Relaxed structures from a DFT study of interstitial O near the interface of amorphous Al2O3 on amorphous InGa3Zn2O8

They can include metastable forms and reference structures, such as a clean host or a free molecule. Learned potentials proposed many of the starting structures, and made any amorphous part.

A periodic cell (Al52Ga30In10O159Zn20, charge +2, net moment 2 μB), relaxed in r2SCAN:
271
Lattice="11 0 0 0 11 0 0 0 25.3497" pbc="T T T"
O 7.878 9.354 0.227
Ga 8.345 3.882 0.277
O 0.315 9.901 0.302
In 2.547 3.876 0.41
Zn 7.548 0.295 0.64
Zn 3.647 0.647 0.704
O 5.599 7.168 0.68
Ga 9.605 9.083 0.939
Ga 5.554 5.211 0.952
Ga 3.456 7.314 1.03
O 8.968 5.455 1.106
O 5.838 3.175 1.196
O 3.698 5.436 1.175
O 1.537 7.714 1.229
In 0.004 6.179 1.259
O 9.026 2.795 1.612
O 3.029 2.277 1.671
Zn 10.97 2.876 1.704
O 3.323 10.074 1.747
O 0.41 0.995 1.786
Zn 1.469 9.687 1.928
O 6.286 0.326 2.14
O 9.013 10.544 2.128
O 0.798 4.476 2.345
O 9.877 7.771 2.33
Ga 6.048 2.061 2.608
Zn 8.315 6.361 2.741
O 6.021 5.487 2.79
O 3.963 7.787 2.801
O 7.274 7.97 3.066
Ga 10.311 0.372 3.154
Zn 8.732 3.578 3.31
Ga 5.65 7.257 3.349
Ga 2.821 1.991 3.445
In 7.308 9.991 3.42
Ga 3.877 9.861 3.472
O 0.389 9.818 3.613
O 4.653 2.502 3.855
Zn 4.764 4.526 3.851
O 0.964 6.718 3.915
O 7.273 2.391 3.955
Ga 10.708 8.065 3.961
O 2.86 0.333 4.138
Ga 1.281 4.821 4.095
O 9.995 1.837 4.288
O 8.736 5.19 4.268
Zn 2.799 7.156 4.323
O 5.457 9.779 4.397
O 1.781 2.968 4.565
O 3.158 5.236 4.727
O 8.629 10.647 4.936
O 3.012 8.911 5.056
Zn 1.624 10.31 5.146
Ga 8.291 1.476 5.24
O 5.255 7.229 5.194
Ga 5.47 2.41 5.567
O 5.873 4.23 5.592
O 10.014 7.97 5.628
O 0.516 4.685 5.834
Zn 10.678 2.902 5.855
Ga 4.705 8.878 5.99
In 7.782 4.941 6.137
O 6.658 1.167 6.218
Zn 4.729 5.825 6.315
O 8.746 2.857 6.495
In 2.411 3.815 6.546
Zn 10.719 6.308 6.575
O 4.022 2.417 6.735
In 9.035 9.495 6.67
O 0.544 10.267 6.688
O 4.555 10.464 7.021
O 6.999 9.097 7.178
O 0.907 2.443 7.432
O 9.106 5.77 7.43
O 1.281 7.025 7.51
Ga 6.338 10.794 7.501
O 6.237 5.984 7.583
Zn 1.452 0.582 7.737
O 3.637 5.085 7.715
O 4.192 8.042 7.766
Ga 0.812 8.732 7.776
O 8.666 0.183 8.071
Ga 4.389 1.872 8.446
In 7.951 2.207 8.45
O 10.057 8.856 8.461
Zn 2.877 6.734 8.67
Ga 3.819 9.781 8.663
O 6.066 1.17 8.785
In 6.12 7.799 8.775
O 3.068 0.711 8.88
Ga 5.329 4.8 8.891
O 1.999 9.457 8.937
O 7.057 4.043 8.98
Ga 0.301 2.713 9.207
Zn 8.785 5.09 9.181
O 9.568 3.197 9.484
O 4.431 3.271 9.644
O 5.463 9.702 9.615
O 0.158 0.835 9.656
O 1.583 3.927 9.764
Ga 9.493 10.896 9.755
O 4.808 6.288 9.905
O 7.736 7.245 9.943
Ga 9.45 7.874 9.887
Zn 1.818 0.019 10.344
O 10.072 6.208 10.282
O 8.149 0.971 10.575
Zn 6.209 0.224 10.662
O 2.217 6.897 10.659
Ga 3.022 3.302 10.815
O 9.694 9.435 10.963
In 0.764 5.407 11.102
O 2.962 9.851 11.32
O 2.36 1.727 11.502
Zn 7.767 6.138 11.583
In 9.083 2.538 11.661
Ga 4.273 6.321 11.686
O 10.93 3.538 11.914
Ga 2.196 8.331 11.889
O 3.446 4.628 12.038
O 5.252 1.08 12.145
O 8.146 4.37 12.149
O 5.994 6.58 12.37
Zn 3.598 0.228 12.523
O 10.26 1.094 12.822
Ga 1.032 1.55 12.828
Ga 9.788 9.045 12.794
O 8.486 7.695 12.922
O 0.597 8.336 12.926
O 6.406 9.693 12.902
O 3.502 7.509 12.961
O 0.636 5.647 13.21
O 1.921 0.073 13.533
Ga 6.721 7.835 13.477
Ga 6.19 1.718 13.587
Al 0.023 4.073 13.616
O 8.034 2.106 13.704
Zn 4.162 4.158 13.745
O 5.978 3.578 13.77
Al 7.774 4.065 13.862
O 6.671 10.518 13.902
O 1.246 2.881 14.05
Al 0.692 7.06 14.195
O 9.603 10.028 14.336
Ga 9.408 0.976 14.591
O 9.54 4.143 14.562
O 7.447 5.634 14.807
Al 3.701 7.523 14.797
O 4.202 5.744 14.996
O 5.787 7.683 15.08
O 3.341 9.311 15.098
O 2.057 6.809 15.225
O 10.322 7.334 15.221
Al 1.992 10.506 15.179
O 5.476 1.455 15.331
O 3.245 3.489 15.497
Al 5.833 5.843 15.688
Al 8.797 6.522 15.677
Al 1.433 2.542 15.831
Al 9.929 9.04 15.815
O 10.532 1.959 15.881
Al 2.516 5.162 15.857
O 8.177 0.42 16.048
O 0.61 9.72 16.05
O 2.281 1 16.05
O 0.816 4.319 16.111
O 8.306 8.244 16.099
Al 4.726 2.838 16.249
Al 6.415 0.343 16.314
Al 9.94 3.706 16.351
O 5.806 4.212 16.567
O 5.714 9.806 16.602
Al 4.045 9.341 16.746
O 8.228 3.039 16.818
Al 6.659 8.274 16.772
O 9.085 5.307 16.938
O 4.07 7.627 16.981
O 6.73 6.433 17.195
Al 7.397 4.518 17.332
Al 8.287 1.46 17.506
O 2.674 5.329 17.602
O 2.891 10.217 17.619
O 4.28 2.029 17.713
O 1.596 2.575 17.817
Al 1.127 9.651 17.798
Al 2.711 1.049 17.94
O 6.625 1.02 17.973
O 10.377 3.52 18.235
Al 2.915 6.99 18.151
O 1.468 7.984 18.245
O 10.29 9.161 18.245
Al 1.252 4.376 18.26
O 6.939 8.534 18.521
O 0.971 0.245 18.632
O 9.489 0.934 18.624
Al 0.049 1.883 18.626
O 0.218 5.783 18.64
Al 9.561 5.09 18.978
Al 7.33 6.822 18.971
Al 10.816 7.487 18.994
O 7.607 4.793 19.073
Al 5.239 1.588 19.173
O 9.075 6.886 19.165
Al 9.571 10.323 19.411
O 4.691 9.25 19.633
O 3.462 0.924 19.682
O 3.519 6.772 19.779
Al 6.426 9.727 19.77
O 1.951 4.246 20.044
O 6.03 6.408 20.121
O 6.086 2.859 20.179
O 0.562 1.91 20.331
O 8.093 10.144 20.27
O 5.859 0.396 20.419
Al 1.081 0.163 20.522
Al 6.228 4.65 20.532
Al 4.896 7.741 20.632
O 2.156 9.716 20.61
Al 3.818 10.443 20.63
O 9.882 4.712 20.698
O 0.256 7.483 20.742
Al 3.016 5.452 20.796
O 10.537 10.349 20.855
Al 1.443 3.045 21.258
O 4.45 4.574 21.368
O 6.391 8.699 21.364
Al 6.713 1.674 21.515
Al 0.132 5.778 21.585
Al 1.816 8.166 21.583
O 8.383 2.35 21.947
O 1.887 6.254 21.908
O 3.677 8.18 21.919
Al 7.767 9.625 21.949
O 7.281 4.869 22.03
Al 8.938 4.187 22.105
O 1.14 0.396 22.319
O 2.802 2.447 22.27
O 0.557 4.005 22.41
O 4.035 10.929 22.43
O 7.093 0.115 22.742
Al 4.258 3.373 22.654
Al 10.743 10.211 22.658
O 5.735 2.425 22.834
O 9.213 9.064 22.791
O 9.879 5.96 22.858
Al 2.62 0.822 23.057
O 0.919 8.827 23.078
Al 6.671 5.757 23.439
O 5.103 6.379 23.356
Al 4.287 7.876 23.516
Al 5.465 10.794 23.503
Al 8.8 1.73 23.57
Al 9.352 7.453 23.586
O 10.095 0.551 23.934
O 9.361 3.577 23.924
O 7.659 7.122 24.009
Al 0.128 3.985 24.081
O 5.504 9.11 24.072
O 4.152 3.491 24.42
O 2.216 0.551 24.718
O 2.976 7.998 24.67
Al 5.782 2.568 24.751
O 6.731 4.585 24.821
Al 1.153 8.389 24.821
O 5.199 0.835 24.899
O 7.601 1.93 24.87
O 0.996 5.186 25.006
O 10.365 7.701 25.019
O 0.631 2.62 25.102
Al 6.667 8.188 25.063
Al 0.515 0.76 25.268

A periodic cell (Al52Ga30In10O159Zn20), relaxed in r2SCAN:
271
Lattice="11 0 0 0 11 0 0 0 25.3497" pbc="T T T"
O 7.865 9.343 0.214
Ga 8.329 3.904 0.283
O 0.297 9.895 0.294
In 2.529 3.864 0.405
Zn 7.541 0.284 0.64
Zn 3.628 0.644 0.693
O 5.587 7.165 0.659
Ga 5.538 5.212 0.942
Ga 9.588 9.073 0.936
Ga 3.44 7.315 1.011
O 3.682 5.437 1.136
O 8.951 5.473 1.115
O 5.824 3.17 1.181
O 1.521 7.712 1.21
In 10.997 6.177 1.274
O 8.993 2.817 1.622
O 3.017 2.269 1.668
Zn 10.94 2.857 1.714
O 3.301 10.065 1.722
O 0.374 0.979 1.78
Zn 1.446 9.689 1.924
O 6.276 0.324 2.136
O 8.994 10.54 2.118
O 0.782 4.454 2.336
O 9.868 7.775 2.335
Ga 6.047 2.063 2.599
O 6.007 5.493 2.774
Zn 8.303 6.367 2.766
O 3.945 7.786 2.775
O 7.258 7.977 3.055
Ga 10.285 0.358 3.172
Zn 8.721 3.6 3.334
Ga 5.631 7.266 3.343
Ga 3.856 9.838 3.448
In 7.296 9.996 3.437
Ga 2.831 1.991 3.452
O 0.381 9.816 3.612
O 4.661 2.504 3.849
O 7.277 2.384 3.939
Zn 4.784 4.538 3.885
O 0.959 6.705 3.872
Ga 10.714 8.054 3.969
O 2.857 0.318 4.113
Ga 1.282 4.796 4.084
O 10 1.856 4.279
O 8.711 5.207 4.297
Zn 2.805 7.121 4.327
O 5.436 9.751 4.372
O 1.766 2.932 4.569
O 3.125 5.199 4.654
O 8.681 10.651 4.903
O 2.977 8.898 5.032
Ga 8.306 1.479 5.234
O 5.186 7.211 5.163
Zn 1.621 10.328 5.153
Ga 5.504 2.406 5.555
O 5.914 4.224 5.592
O 10.021 7.96 5.633
O 0.529 4.682 5.824
Zn 10.688 2.9 5.893
Ga 4.658 8.852 5.972
O 6.663 1.108 6.146
In 7.803 4.979 6.218
Zn 4.8 5.814 6.367
O 8.749 2.846 6.495
In 2.431 3.811 6.539
Zn 10.76 6.308 6.609
O 4.053 2.409 6.713
In 9.11 9.536 6.682
O 0.55 10.254 6.695
O 4.553 10.445 6.984
O 7.073 9.123 7.181
O 0.942 2.434 7.447
O 9.194 5.719 7.485
O 1.342 7.031 7.505
Ga 6.326 10.781 7.469
O 6.304 5.991 7.615
O 3.643 5.061 7.704
Zn 1.434 0.548 7.827
O 4.211 8.049 7.769
Ga 0.855 8.723 7.804
O 8.793 0.217 8.073
Ga 4.428 1.913 8.435
In 8.024 2.211 8.482
O 10.097 8.824 8.458
O 6.113 1.189 8.722
Zn 2.935 6.683 8.666
Ga 3.847 9.789 8.657
In 6.163 7.799 8.755
O 3.142 0.722 8.877
Ga 5.446 4.811 8.923
O 2.019 9.518 8.939
O 7.13 4.001 9.073
Ga 0.376 2.727 9.242
Zn 8.808 5.104 9.258
O 9.644 3.203 9.501
O 4.484 3.29 9.645
O 5.519 9.739 9.565
O 0.253 0.835 9.666
O 1.639 3.969 9.765
Ga 9.571 10.935 9.776
O 4.831 6.285 9.905
Ga 9.466 7.888 9.899
O 7.755 7.258 9.972
O 10.124 6.249 10.308
Zn 1.995 0.107 10.431
Zn 6.221 0.312 10.611
O 8.202 1.007 10.563
O 2.279 6.898 10.684
Ga 3.076 3.32 10.823
O 9.723 9.46 10.958
In 0.797 5.417 11.124
O 3.054 9.797 11.325
O 2.347 1.778 11.471
In 9.125 2.584 11.668
Zn 7.693 6.24 11.69
Ga 4.224 6.36 11.682
O 10.935 3.603 11.914
Ga 2.174 8.342 11.909
O 5.264 1.123 12.082
O 8.171 4.452 12.143
O 3.473 4.639 12.055
O 5.919 6.731 12.384
Zn 3.942 10.807 12.731
O 10.353 1.111 12.817
Ga 9.747 9.089 12.795
Ga 1.162 1.477 12.866
O 8.311 7.897 12.923
O 0.562 8.324 12.912
O 3.443 7.518 13.018
O 0.712 5.639 13.245
O 5.738 9.808 13.332
Ga 6.531 8.105 13.449
O 2.078 0.015 13.541
Ga 6.218 1.688 13.556
Al 0.067 4.063 13.625
O 8.082 2.134 13.656
O 6.012 3.577 13.719
Zn 4.191 4.131 13.758
Al 7.797 4.07 13.841
O 1.281 2.856 14.045
O 6.694 10.691 14.059
Al 0.704 7.065 14.207
O 9.679 10.056 14.34
Ga 9.449 0.994 14.564
O 9.568 4.136 14.55
O 7.463 5.602 14.816
Al 3.695 7.514 14.851
O 4.184 5.731 15.008
O 5.774 7.64 15.116
O 10.29 7.337 15.178
O 3.344 9.292 15.161
Al 2.015 10.491 15.21
O 5.421 1.517 15.308
O 2.04 6.823 15.284
O 3.237 3.488 15.514
Al 5.842 5.829 15.656
Al 8.773 6.531 15.682
Al 1.441 2.546 15.834
Al 9.928 9.044 15.804
O 10.559 1.967 15.877
Al 2.512 5.157 15.866
Al 6.433 0.233 15.988
O 8.218 0.43 15.991
O 2.27 0.996 16.067
O 0.816 4.317 16.096
O 8.307 8.258 16.117
O 0.62 9.698 16.061
Al 4.715 2.834 16.275
Al 9.937 3.699 16.34
O 5.8 4.21 16.56
O 5.713 9.78 16.598
O 8.226 3.028 16.809
Al 6.644 8.251 16.765
Al 4.053 9.332 16.809
O 9.088 5.302 16.93
O 4.061 7.615 17.03
O 6.748 6.413 17.182
Al 7.396 4.511 17.309
Al 8.197 1.425 17.462
O 2.663 5.31 17.616
O 2.876 10.223 17.641
O 4.23 2.08 17.752
O 1.571 2.572 17.825
Al 1.117 9.64 17.811
O 6.553 0.962 17.855
Al 2.695 1.06 17.954
O 10.365 3.524 18.229
Al 2.89 6.968 18.168
Al 1.231 4.372 18.268
O 1.461 7.981 18.268
O 10.284 9.155 18.253
O 6.904 8.504 18.519
O 0.932 0.24 18.628
O 9.434 0.935 18.59
Al 0.005 1.877 18.601
O 0.208 5.786 18.624
Al 9.557 5.096 18.954
Al 7.318 6.802 18.959
Al 10.803 7.481 19.02
Al 5.265 1.556 19.113
O 7.595 4.782 19.06
O 9.056 6.88 19.157
Al 9.554 10.331 19.39
O 4.668 9.242 19.62
O 3.441 0.899 19.69
Al 6.407 9.721 19.738
O 3.498 6.756 19.797
O 1.927 4.244 20.059
O 6.015 6.392 20.113
O 6.094 2.841 20.152
O 8.079 10.112 20.244
O 0.528 1.909 20.314
O 5.878 0.392 20.385
Al 1.052 0.166 20.51
Al 6.228 4.632 20.508
Al 4.881 7.729 20.619
O 2.109 9.702 20.604
Al 3.77 10.412 20.619
O 9.876 4.722 20.681
Al 2.996 5.44 20.824
O 0.231 7.486 20.753
O 10.496 10.381 20.853
Al 1.406 3.037 21.254
O 4.446 4.554 21.36
O 6.367 8.694 21.351
Al 6.71 1.667 21.49
Al 0.128 5.801 21.561
Al 1.777 8.131 21.568
O 8.379 2.351 21.947
O 3.656 8.192 21.902
Al 7.751 9.613 21.922
O 7.277 4.858 22.018
O 1.885 6.224 21.954
Al 8.952 4.197 22.097
O 1.121 0.395 22.309
O 2.775 2.446 22.267
O 0.497 3.966 22.411
O 4.016 10.925 22.414
Al 4.245 3.353 22.638
Al 10.723 10.207 22.643
O 7.078 0.103 22.719
O 5.723 2.407 22.818
O 9.193 9.06 22.782
O 9.867 5.947 22.852
Al 2.601 0.818 23.044
O 0.898 8.827 23.075
O 5.093 6.386 23.33
Al 6.658 5.751 23.417
Al 4.268 7.878 23.494
Al 5.452 10.792 23.48
Al 8.788 1.737 23.57
Al 9.343 7.447 23.57
O 10.079 0.551 23.931
O 9.336 3.579 23.943
O 7.647 7.116 23.99
Al 0.106 3.982 24.085
O 5.489 9.108 24.056
O 4.138 3.474 24.407
O 2.195 0.551 24.707
Al 5.769 2.554 24.739
O 2.962 8.001 24.654
O 6.716 4.59 24.811
Al 1.134 8.385 24.81
O 5.178 0.825 24.883
O 7.581 1.912 24.865
O 0.974 5.179 25.011
O 10.346 7.694 25.013
Al 6.653 8.182 25.041
O 0.611 2.615 25.107
Al 0.494 0.754 25.264

A periodic cell (Al52Ga30In10O159Zn20), relaxed in r2SCAN:
271
Lattice="11 0 0 0 11 0 0 0 25.3497" pbc="T T T"
Ga 8.362 3.894 0.223
O 7.87 9.373 0.232
O 0.288 9.91 0.282
In 2.511 3.906 0.425
Zn 7.576 0.33 0.699
Zn 3.611 0.685 0.68
O 5.623 7.194 0.755
Ga 9.59 9.089 0.932
Ga 5.541 5.231 0.952
Ga 3.427 7.34 1.007
O 8.948 5.457 1.145
O 5.788 3.185 1.203
O 3.684 5.47 1.157
In 10.978 6.187 1.244
O 1.51 7.729 1.202
O 8.978 2.811 1.606
O 2.994 2.299 1.671
Zn 10.924 2.873 1.694
O 3.301 10.111 1.725
O 0.367 0.992 1.765
Zn 1.45 9.721 1.897
O 8.994 10.556 2.132
O 6.276 0.337 2.157
O 0.785 4.468 2.324
O 9.872 7.791 2.335
Ga 6.042 2.078 2.608
O 6.016 5.495 2.79
Zn 8.305 6.395 2.756
O 3.932 7.83 2.774
O 7.267 7.993 3.109
Ga 10.295 0.378 3.162
Zn 8.688 3.65 3.277
Ga 5.626 7.277 3.292
Ga 2.825 2.005 3.448
Ga 3.861 9.863 3.447
In 7.295 10.012 3.458
O 0.389 9.834 3.601
O 7.283 2.411 3.94
O 4.655 2.514 3.86
Zn 4.789 4.547 3.887
O 0.983 6.724 3.882
Ga 10.737 8.069 3.954
O 2.864 0.34 4.125
Ga 1.288 4.817 4.069
O 10.017 1.858 4.282
O 8.732 5.226 4.284
Zn 2.831 7.138 4.338
O 5.43 9.803 4.398
O 1.765 2.947 4.571
O 3.131 5.204 4.659
O 8.676 10.671 4.917
O 2.976 8.92 5.049
O 5.163 7.237 5.13
Zn 1.615 10.337 5.13
Ga 8.326 1.512 5.226
Ga 5.503 2.42 5.559
O 5.917 4.233 5.597
O 10.095 8.005 5.647
O 0.553 4.705 5.82
Zn 10.716 2.923 5.851
Ga 4.657 8.875 5.971
O 6.685 1.151 6.16
In 7.828 4.987 6.186
Zn 4.829 5.85 6.355
O 8.773 2.88 6.49
In 2.47 3.843 6.515
Zn 10.799 6.328 6.598
O 4.064 2.403 6.736
In 9.142 9.55 6.674
O 0.608 10.299 6.718
O 4.594 10.45 7.029
O 7.118 9.133 7.198
O 0.972 2.465 7.422
O 9.211 5.766 7.446
Ga 6.38 10.8 7.447
O 1.359 7.052 7.525
O 6.347 5.992 7.586
Zn 1.554 0.616 7.742
O 3.679 5.078 7.702
O 4.258 8.049 7.762
Ga 0.894 8.756 7.799
O 8.809 0.255 8.005
Ga 4.474 1.874 8.449
In 8.019 2.23 8.467
O 10.15 8.921 8.512
Zn 2.968 6.714 8.666
In 6.221 7.787 8.738
Ga 3.909 9.77 8.703
O 6.144 1.142 8.758
O 3.153 0.718 8.897
Ga 5.463 4.806 8.882
O 2.083 9.465 8.962
O 7.15 4.018 9.089
Ga 0.379 2.747 9.192
Zn 8.845 5.148 9.205
O 9.661 3.242 9.482
O 4.511 3.281 9.634
O 5.553 9.664 9.641
O 0.258 0.862 9.659
Ga 9.596 10.925 9.682
O 1.639 3.97 9.769
O 4.896 6.279 9.875
O 7.85 7.239 9.92
Ga 9.557 7.909 9.941
O 10.223 6.255 10.272
Zn 1.902 0.007 10.356
O 8.25 1.032 10.499
Zn 6.368 0.137 10.709
O 2.392 6.917 10.72
Ga 3.085 3.315 10.775
O 9.66 9.518 10.957
In 0.876 5.446 11.15
O 3.084 9.863 11.331
O 2.397 1.761 11.488
In 9.13 2.612 11.609
Zn 7.739 6.227 11.601
Ga 4.241 6.371 11.626
O 0.001 3.527 11.947
O 3.445 4.646 12.014
Ga 2.284 8.386 12
O 5.272 1.103 12.06
O 8.231 4.468 12.133
O 5.97 6.693 12.313
Zn 3.615 0.291 12.521
Ga 9.115 9.476 12.731
O 7.409 10.483 12.669
O 10.233 1.127 12.811
Ga 1.02 1.607 12.774
O 8.356 7.799 12.921
O 3.596 7.511 13.024
O 0.779 8.384 13.001
O 0.641 5.651 13.236
Ga 6.162 1.971 13.363
O 1.926 0.134 13.493
Ga 6.613 7.915 13.499
O 8.001 2.203 13.643
O 5.963 3.76 13.664
Al 0.048 4.082 13.66
Zn 4.079 4.212 13.748
Al 7.822 4.133 13.823
O 6.564 9.902 13.754
O 1.26 2.871 14.066
Al 0.714 7.106 14.178
O 9.652 10.085 14.369
Ga 9.427 1.024 14.574
O 9.546 4.099 14.589
O 7.47 5.654 14.774
Al 3.694 7.5 14.849
O 5.495 1.387 15.065
O 4.188 5.71 15.058
O 5.743 7.614 15.094
O 3.328 9.321 15.083
Al 1.953 10.484 15.107
O 2.054 6.782 15.25
O 10.326 7.279 15.231
Al 6.469 10.926 15.335
O 3.279 3.438 15.491
Al 5.856 5.777 15.662
Al 8.797 6.493 15.698
Al 1.459 2.52 15.835
Al 9.958 8.988 15.752
O 8.055 0.411 15.887
O 10.532 1.931 15.876
Al 2.519 5.139 15.885
O 2.276 0.953 16.035
O 0.622 9.687 16.037
O 0.841 4.285 16.12
O 8.294 8.229 16.055
Al 4.78 2.716 16.156
Al 9.893 3.617 16.392
O 5.738 9.808 16.423
O 5.849 4.119 16.489
Al 6.626 8.235 16.719
Al 4.057 9.391 16.71
O 8.162 2.885 16.944
O 9.023 5.207 16.92
O 4.077 7.675 16.981
O 6.71 6.4 17.177
Al 7.378 4.416 17.373
Al 8.053 1.23 17.481
O 4.37 1.934 17.64
O 2.691 5.325 17.623
O 2.917 10.204 17.654
O 1.612 2.547 17.803
Al 1.135 9.631 17.786
Al 2.728 1.024 17.922
O 10.371 3.482 18.228
Al 2.939 7.001 18.151
O 1.477 7.965 18.218
O 10.301 9.13 18.237
O 6.605 0.619 18.296
Al 1.245 4.364 18.254
O 6.917 8.581 18.434
O 9.435 0.831 18.503
O 0.965 0.229 18.612
Al 0 1.829 18.579
O 0.186 5.758 18.585
Al 7.324 6.872 18.924
Al 9.544 5.081 18.979
Al 10.828 7.464 18.976
O 7.589 4.793 19.086
O 9.061 6.883 19.101
Al 5.206 1.571 19.202
Al 6.462 10.093 19.39
Al 9.542 10.269 19.39
O 3.483 0.945 19.67
O 4.814 9.372 19.664
O 3.547 6.834 19.78
O 1.952 4.272 20.039
O 6.035 2.935 20.111
O 6.044 6.469 20.084
O 8.035 10.076 20.242
O 0.546 1.913 20.287
Al 1.06 0.167 20.507
Al 6.223 4.725 20.517
O 5.818 0.491 20.609
O 2.174 9.751 20.601
O 9.866 4.717 20.696
O 0.269 7.504 20.698
Al 4.987 7.849 20.651
Al 3.848 10.478 20.68
Al 3.014 5.508 20.794
O 10.503 10.374 20.829
Al 1.403 3.067 21.234
O 4.45 4.628 21.377
Al 6.648 1.849 21.47
Al 1.811 8.158 21.547
Al 0.136 5.835 21.554
O 6.329 8.585 21.643
O 1.898 6.26 21.931
O 3.675 8.221 21.899
Al 7.693 9.571 21.91
O 8.328 2.358 21.966
O 7.261 4.897 22.029
Al 8.943 4.222 22.15
O 2.777 2.468 22.245
O 1.109 0.406 22.304
O 0.52 4.007 22.402
O 4.011 10.947 22.481
Al 10.713 10.192 22.626
Al 4.211 3.424 22.66
O 9.182 9.063 22.743
O 5.705 2.489 22.836
O 9.87 6.039 22.793
O 7.192 0.103 22.863
Al 2.583 0.848 23.054
O 0.902 8.833 23.053
Al 6.649 5.779 23.449
Al 8.524 1.37 23.458
O 5.072 6.394 23.458
Al 4.289 7.92 23.495
Al 5.465 10.806 23.53
Al 9.323 7.479 23.566
O 10.025 0.493 23.894
O 9.322 3.763 23.936
Al 0.087 3.987 24.071
O 7.652 7.117 24.057
O 5.454 9.152 24.169
O 4.101 3.507 24.424
O 2.96 8.025 24.65
O 2.165 0.581 24.711
Al 5.758 2.612 24.761
O 6.692 4.581 24.825
Al 1.133 8.397 24.793
O 5.17 0.884 24.891
O 7.583 1.931 24.864
O 0.972 5.185 25
O 10.34 7.713 25.006
O 0.559 2.617 25.091
Al 6.652 8.202 25.083
Al 0.453 0.77 25.238
